Calculated properties

Formula	Space group	Method	Result
C₁₇H₁₄BrFO₂S	No. 2	r2SCAN+SOC	energy separation of the spin-split valence bands 0.00 meV; valence-band linear Rashba/Dresselhaus spin-splitting coefficient 0.00 eV Å; conduction band spin-splitting energy 0.00 meV; spin-splitting coefficient α for conduction electrons 0.00 eV Å
BiOS₂Y	No. 129	r2SCAN+SOC	energy separation of the spin-split valence bands 0.00 meV; valence-band linear Rashba/Dresselhaus spin-splitting coefficient 0.00 eV Å; conduction band spin-splitting energy 0.00 meV; spin-splitting coefficient α for conduction electrons 0.00 eV Å
K₂O₂Se₂U	No. 12	r2SCAN+SOC	energy separation of the spin-split valence bands 0.00 meV; valence-band linear Rashba/Dresselhaus spin-splitting coefficient 0.00 eV Å; conduction band spin-splitting energy 0.00 meV; spin-splitting coefficient α for conduction electrons 0.00 eV Å
Bi₂HfMgO₆	No. 14	r2SCAN+SOC	energy separation of the spin-split valence bands 0.00 meV; valence-band linear Rashba/Dresselhaus spin-splitting coefficient 0.00 eV Å; conduction band spin-splitting energy 0.00 meV; spin-splitting coefficient α for conduction electrons 0.00 eV Å
K₂O₉Si₃Ti	No. 146	r2SCAN+SOC	energy separation of the spin-split valence bands 0.00 meV; conduction band spin-splitting energy 19 meV; spin-splitting coefficient α for conduction electrons 0.12 eV Å
KHSeO₃ (potassium hydrogen selenite)	No. 2	r2SCAN+SOC	energy separation of the spin-split valence bands 0.00 meV; valence-band linear Rashba/Dresselhaus spin-splitting coefficient 0.00 eV Å; conduction band spin-splitting energy 0.00 meV; spin-splitting coefficient α for conduction electrons 0.00 eV Å
BiO₈ScV₂	No. 164	r2SCAN+SOC	energy separation of the spin-split valence bands 0.00 meV; valence-band linear Rashba/Dresselhaus spin-splitting coefficient 0.00 eV Å; conduction band spin-splitting energy 0.00 meV; spin-splitting coefficient α for conduction electrons 0.00 eV Å
AlI₆Sb	No. 12	r2SCAN+SOC	energy separation of the spin-split valence bands 0.00 meV; valence-band linear Rashba/Dresselhaus spin-splitting coefficient 0.00 eV Å; conduction band spin-splitting energy 0.00 meV; spin-splitting coefficient α for conduction electrons 0.00 eV Å
BrCrO₄Tl	No. 12	r2SCAN+SOC	energy separation of the spin-split valence bands 0.00 meV; valence-band linear Rashba/Dresselhaus spin-splitting coefficient 0.00 eV Å; conduction band spin-splitting energy 0.00 meV; spin-splitting coefficient α for conduction electrons 0.00 eV Å
Mo₃S₄Se₂	No. 156	r2SCAN+SOC	energy separation of the spin-split valence bands 180 meV; conduction band spin-splitting energy 3 meV
La₂O₇Pb₄	No. 2	r2SCAN+SOC	energy separation of the spin-split valence bands 0.00 meV; valence-band linear Rashba/Dresselhaus spin-splitting coefficient 0.00 eV Å; conduction band spin-splitting energy 0.00 meV; spin-splitting coefficient α for conduction electrons 0.00 eV Å
KCa(CO₃)F (potassium calcium carbonate fluoride)	No. 187	r2SCAN+SOC	energy separation of the spin-split valence bands 0.00 meV; conduction band spin-splitting energy 0.00 meV
AlCsRb₂S₃	No. 12	r2SCAN+SOC	energy separation of the spin-split valence bands 0.00 meV; valence-band linear Rashba/Dresselhaus spin-splitting coefficient 0.00 eV Å; conduction band spin-splitting energy 0.00 meV; spin-splitting coefficient α for conduction electrons 0.00 eV Å
F₆NaSn₂Tl	No. 146	r2SCAN+SOC	energy separation of the spin-split valence bands 0.00 meV; conduction band spin-splitting energy 200 meV
HgB2F6	C2/c	r2SCAN+SOC	energy separation of the spin-split valence bands 0.00 meV; valence-band linear Rashba/Dresselhaus spin-splitting coefficient 0.00 eV Å; conduction band spin-splitting energy 0.00 meV; spin-splitting coefficient α for conduction electrons 0.00 eV Å
TlPbSeCl	R3m	r2SCAN+SOC	energy separation of the spin-split valence bands 37 meV; valence-band linear Rashba/Dresselhaus spin-splitting coefficient 0.64 eV Å; conduction band spin-splitting energy 79 meV; spin-splitting coefficient α for conduction electrons 1.3 eV Å
Ge₄P₄Ru	No. 1	r2SCAN+SOC	energy separation of the spin-split valence bands 0.00 meV; valence-band linear Rashba/Dresselhaus spin-splitting coefficient 0.06 eV Å; conduction band spin-splitting energy 0.00 meV; spin-splitting coefficient α for conduction electrons 0.11 eV Å
Tl4PbSe3	P4/ncc	r2SCAN+SOC	energy separation of the spin-split valence bands 0.00 meV; valence-band linear Rashba/Dresselhaus spin-splitting coefficient 0.00 eV Å; conduction band spin-splitting energy 0.00 meV; spin-splitting coefficient α for conduction electrons 0.00 eV Å
As₂MgS₄	No. 12	r2SCAN+SOC	energy separation of the spin-split valence bands 0.00 meV; valence-band linear Rashba/Dresselhaus spin-splitting coefficient 0.00 eV Å; conduction band spin-splitting energy 0.00 meV; spin-splitting coefficient α for conduction electrons 0.00 eV Å
B₁₀Cs₂K₂O₁₇	No. 15	r2SCAN+SOC	energy separation of the spin-split valence bands 0.00 meV; valence-band linear Rashba/Dresselhaus spin-splitting coefficient 0.00 eV Å; conduction band spin-splitting energy 0.00 meV; spin-splitting coefficient α for conduction electrons 0.00 eV Å
Rb2LiCuH4	Fddd	r2SCAN+SOC	energy separation of the spin-split valence bands 0.00 meV; valence-band linear Rashba/Dresselhaus spin-splitting coefficient 0.00 eV Å; conduction band spin-splitting energy 0.00 meV; spin-splitting coefficient α for conduction electrons 0.00 eV Å
CsO₆UV	No. 14	r2SCAN+SOC	energy separation of the spin-split valence bands 0.00 meV; valence-band linear Rashba/Dresselhaus spin-splitting coefficient 0.00 eV Å; conduction band spin-splitting energy 0.00 meV; spin-splitting coefficient α for conduction electrons 0.00 eV Å
Tl2US4	Pbam	r2SCAN+SOC	energy separation of the spin-split valence bands 0.00 meV; valence-band linear Rashba/Dresselhaus spin-splitting coefficient 0.00 eV Å; conduction band spin-splitting energy 0.00 meV; spin-splitting coefficient α for conduction electrons 0.00 eV Å
F₁₀MgTe₂	No. 72	r2SCAN+SOC	energy separation of the spin-split valence bands 0.00 meV; valence-band linear Rashba/Dresselhaus spin-splitting coefficient 0.00 eV Å; conduction band spin-splitting energy 0.00 meV; spin-splitting coefficient α for conduction electrons 0.00 eV Å